Computed values

We ran r2SCAN+rVV10 on ReWSSe3 in P3m1, #156 (at 4 GPa) and found that its magnetic moment is 0.10 μB per atom. We ran DFT (r2SCAN) on Al2In5N5Sb2 in R3m, #160 and found that its volume is 18.7 Å³ per atom. When Zn3CaS4 in Amm2, #38 is calculated with DFT (PBE), the volume is 23.8 Å³ per atom. When ZrAl3-type Pd3Mn is calculated with SevenNet-l3i5 (machine-learned potential), the formation energy is -0.24 eV per atom. We ran DFT (r2SCAN) on Zn3CdS2Se2 in R3m, #160 (+2.4% biaxial strain in the (11-20) plane) and found that its strain normal to the (11-20) plane is -1.803 %. We ran r2SCAN+D3(BJ) on PtSnSe4 in P-3m1, #164 and found that its formation energy is -0.43 eV per atom. We ran hybrid DFT (HSE06) on a 2D form of Cd2Mg2I5Cl3 (+2% biaxial strain in its plane) and found that its ionization energy is 6.89 eV. We ran DFT (PBE) on GaNi4La in P-6m2, #187 and found that its density of states within about 0.2 eV of the Fermi level is 0.656 states/eV per atom. We ran MACE-MPA-0 (machine-learned potential) on LiInSe in P4/mmm, #123 and found that its volume is 26.3 Å³ per atom. We ran HSE06@PBE on Cd2SSe in P-4m2 (+1.5% biaxial strain in the (001) plane) and found that its computed smallest direct gap is 1.590 eV. When TaOSe in Cmmm is calculated with DFT (r2SCAN), the lattice constant a is 6.728 Å, the lattice constant b is 9.060 Å, the lattice constant c is 3.257 Å, the density is 9.231 g/cm³ and the mean distance to the nearest neighbour is 2.228 Å. When Ga4SbP3As2 in Cm, #8 (on the lattice of Ga4AlP3As2) is calculated with DFT (PBEsol), the density of states within about 0.2 eV of the Fermi level is 0.227 states/eV per atom. When ZrHf2WS5Se3 in Pm, #6 is calculated with PBE+D3(BJ), the density of states within about 0.4 eV of the Fermi level is 0.405 states/eV per atom. When a sheet of Pb2CrWTe6 is calculated with DFT (PBE), the magnetic moment is 0.25 μB per atom. We ran PET-OMAD-S (machine-learned potential) on Nb5Ta3N8 in Imm2, #44 (+2.4% uniaxial strain along [001]) and found that its energy relative to the unstrained cell is 7.174 meV/atom and its uniaxial stress, positive in tension is 9.122 GPa. When nickel (Ni) in Im-3m, #229 is calculated with DFT (PBEsol), the density of states within about 0.2 eV of the Fermi level is 1.666 states/eV per atom, the mean Fermi velocity is 2.631 10⁵ m/s, the spin polarisation near the Fermi level is -69.53 % and the largest spin moment on one atom is 0.562 μB. In experiments on Ni (fcc, Fm-3m), the ordered moment is 0.6 μB (for Ni, 0 K, neutron diffraction).